r²SCAN+U gives the (11-20) surface plane of Sr3CaMnO6 [R-3c] (outermost layer 2 Sr, subsurface 2 O) a Sr surface-atom displacement along the outward normal, referenced to the slab center of -0.20 angstrom.